First-principles data

KBiF6 (space group P312) was studied in PBE0, where its formation energy equals -2.27 eV/atom.

TlV$_2$F$_7$ (space group P$\bar{1}$) was studied in r2SCAN+rVV10, where its magnetic moment equals 0.00 μB/atom.